compound  symmetry  theory  remark  result
orthorhombic Ba-Ca-Ir compound Ba₂CaIr  Immm  r²SCAN+rVV10  metallic, and in good metals electrons carry most of the heat  bulk modulus divided by modulus of rigidity 1.57; longitudinal sound velocity vL 2.47 km/s; transverse sound velocity 1.45 km/s; vm 1.60 km/s; T_Debye 137 K; minimal lattice thermal conductivity (k_min) 0.25 W/m·K
orthorhombic ordered Ta₀.₇₅Nb₀.₂₅Mn  Pmmm  DFT (r2SCAN)  -  ε2^inter(0.5 eV) 1.4; ε2^inter(0.75 eV) 1.5; ε2^inter(1 eV) 6.4; ε2^inter(1.25 eV) 20; ε2^inter(1.5 eV) 29; ε2^inter(2 eV) 37
triclinic zinc vanadium oxide (Zn₂V₂O₇)  P1̄  DFT (r2SCAN)  -  formation energy -2.23 eV/atom
triclinic CuN₂O₆  P1̄  r²SCAN+rVV10  -  formation energy relative to the convex hull 7 meV/atom; crystal binding energy relative to isolated atoms 3.83 eV/atom; density 3.32 g/cc
tetragonal barium gold arsenide (Ba₂Au₇As)  P4̄m2  DFT (r2SCAN)  -  number of electrons in occupied 5p states per Ba atom 6.0; EF-referenced center of mass of the occupied Ba 5p partial DOS -13.69 eV; number of electrons in occupied 5d states per Au atom 9.8; EF-referenced center of mass of the occupied Au 5d partial DOS -4.20 eV; number of electrons in occupied 4s states per As atom 1.9; EF-referenced center of mass of the occupied As 4s partial DOS -11.05 eV
monoclinic Sc₆Ge₂SiTe₃  C2/m  DFT (r2SCAN)  -  ρ × λ (worst axis) 65.1 ×10⁻¹⁶ Ω m²
orthorhombic barium silver fluoride (Ba₂AgF₆)  Cmce  DFT (r2SCAN)  -  normalized volume derivative of the magnetic moment, (V/M)(dM/dV) 0.08; bulk modulus (K) 59.6 GPa
orthorhombic Ru-Cu-Ga compound RuCuGa₂  Cmme  DFT (r2SCAN)  -  real part of the dielectric function at 633 nm 11; absorptive part ε2 of the complex permittivity for 633 nm light 15
orthorhombic scandium bismuth antimonide (Sc₅Bi₂Sb₂)  Cmce  DFT (r2SCAN)  -  ⟨q_Bader⟩(Sc) 1.44 e; ⟨q_Bader⟩(Bi) -1.75 e; ⟨q_Bader⟩(Sb) -1.84 e
hexagonal La-In compound LaIn₃  P6₃/mmc  DFT (r2SCAN)  -  ε2^inter(0.5 eV) 84; ε2^inter(0.75 eV) 74; ε2^inter(1 eV) 65; ε2^inter(1.25 eV) 56; ε2^inter(1.5 eV) 39; ε2^inter(2 eV) 21
hexagonal zirconium indium selenide (Zr₅In₃Se)  P6₃/mcm  DFT (r2SCAN)  -  nearest-neighbour Zr–Se distance 2.69 angstrom; nearest-neighbour Zr–In distance 3.00 angstrom
monoclinic Sr-Co-Ga compound SrCoGa  C2/m  DFT (r2SCAN)  -  nearest-neighbour Co–Ga distance 2.37 angstrom; minimum Co–Co interatomic distance 2.39 angstrom; nearest-neighbour Sr–Co distance 2.94 angstrom
LiYb4AuO8  Cmmm  hybrid DFT (HSE06)  -  calculated bandgap 3.84 eV
monoclinic CaMnS₂O₈  C2/m  r²SCAN+U  -  compression modulus 58 GPa
triclinic C₁₃H₁₃Cl₂CuN₃OS  P1̄  r²SCAN+rVV10  -  number of electrons in occupied 2p states per N atom 3.4; centroid of the occupied N 2p PDOS (E_VBM = 0) -6.10 eV; number of electrons in occupied 1s states per H atom 0.6; centroid of the occupied H 1s PDOS (E_VBM = 0) -6.39 eV; number of electrons in occupied 3d states per Cu atom 9.3; centroid of the occupied Cu 3d PDOS (E_VBM = 0) -2.67 eV
Rb2TbSbTe4  P2/m  hybrid DFT (HSE06)  4f levels left out  calculated bandgap 1.74 eV